Simulation summary

[PBEsol] Rb4CsI5 [Immm]: electron effective mass m* = 0.33 m_e
[PBEsol+D3(BJ)] Zn6STe5 [P3m1]: electron effective mass m* = 0.11 m_e
[HSE06+D3] cytosine monohydrate (C₄H₇N₃O₂) (remark: doubtful): electron effective mass m* = 6.92 m_e
[HSE06] AlNiTlF₆ [P312, #149]: electron effective mass m* = 4.63 m_e
[rev-vdW-DF2] ordered SnS₀.₈Se₁.₂ [P3m1, #156]: electron effective mass m* = 0.33 m_e
[PBEsol] CoCdCsH₆ [P312, #149]: electron effective mass m* = 0.95 m_e
[PBEsol] HfZn₃Se₂Br₆ [P2₁/c, #14]: electron effective mass m* = 0.65 m_e
[LDA] AuNa₂K₃O₂Te [P4̄m2, #115], +1% biaxial strain in the (001) plane: electron effective mass m* = 1.05 m_e
[AM05] CdAuKSe₂ [P2/c, #13]: electron effective mass m* = 0.37 m_e
[HSE06] Zn₃Cd₂MgTe₆ [P3m1, #156]: electron effective mass m* = 0.12 m_e
[r2SCAN] Pb₄CdS₄Se [R3m, #160], +2.25% uniaxial strain along [11-20] (remark: doubtful): electron effective mass m* = 0.19 m_e
[HSE06] BaB₂PbO₆ [R3̄, #148]: electron effective mass m* = 0.81 m_e
[LDA] SiH3Cl [Cmc21]: electron effective mass m* = 0.68 m_e
[r2SCAN] C₁₀H₄Cl₂N₂S [P1̄, #2], at 1.5 GPa (remark: doubtful): electron effective mass m* = 2.19 m_e
[TM] ordered PbS₀.₂₅Se₀.₇₅ [Cmmm, #65] (remark: doubtful): electron effective mass m* = 0.14 m_e
[r2SCAN] Bi₂AuK₂Cs₃ [R3̄m, #166]: electron effective mass m* = 0.18 m_e
[PBEsol] ordered KSn₂Se₀.₅S₃.₅ [P1, #1]: electron effective mass m* = 0.82 m_e
[TASK] ZnAg₂SiTe₄ [I4̄, #82], on the lattice of Na2ZnSiTe4: electron effective mass m* = 0.18 m_e
[SCAN+rVV10] ordered Ga₁.₅Al₀.₅NP [Pm, #6]: electron effective mass m* = 0.17 m_e
[LDA] CdMg₂GeO₄ [Cm, #8] (remark: doubtful: the gap is so narrow that the bands may be inverted): electron effective mass m* = 0.43 m_e
[r²SCAN+rVV10] PdNiLi₂Cs₂Se₄ [Pmm2, #25]: electron effective mass m* = 0.68 m_e
[PBEsol] NbRb₃O₈ [I4̄2m, #121]: electron effective mass m* = 2.00 m_e
[SCAN+rVV10] SnCdO₂ [Pmm2, #25], at 8 GPa: electron effective mass m* = 0.27 m_e
[GAM] B₆PAs₃Sb₂ [P3m1, #156]: electron effective mass m* = 0.36 m_e
[OFR2] C₂H₁₀N₂OS₃W [P2₁/c, #14]: electron effective mass m* = 2.84 m_e
[PBEsol] Ba2CaAs2 [Ibam]: electron effective mass m* = 0.26 m_e
[r2SCAN] Cd3Zn5S4Se4 [P3m1], at 4 GPa: electron effective mass m* = 0.17 m_e
[r2SCAN] tetragonal WNiSr₂O₆ (remark: doubtful): electron effective mass m* = 0.91 m_e
[r²SCAN+rVV10] PtFeHf₂Sb₂ [I4̄2d, #122], +1.2% biaxial strain in the (001) plane (remark: doubtful): electron effective mass m* = 2.66 m_e
[r2SCAN] C₆H₁₆O₁₄ [P1̄, #2], at 8 GPa: electron effective mass m* = 0.69 m_e
[mBJ] beta-SnSe [Cmcm, #63], -1% uniaxial strain along [001]: electron effective mass m* = 0.21 m_e
[LDA] BaCu2TiS4 [I222]: electron effective mass m* = 0.86 m_e